First-principles data

At the r²SCAN level, lammerite (Cu3(AsO4)2) (P2_1/c) (remark: without LO-TO splitting) shows a highest-frequency Γ mode without LO–TO splitting of 838 cm-1.